According to GGA-PBEsol, tetragonal Ag7Al (space group I4/mmm) has an atomic volume of 16.4 Å³/atom.
At the PET-OMat-S (machine-learned potential) level, orthorhombic Mg2Pb3Se3Te2 (space group Imm2) shows an atomic volume of 28.7 Å³/atom.
At the r2SCAN meta-GGA level, triclinic BeAg2SiTe3Se (space group P1) shows an atomic volume of 26.6 Å³/atom.
According to SOGGA, tetragonal Nb3W (space group P4/mmm) has an atomic volume of 16.8 Å³/atom.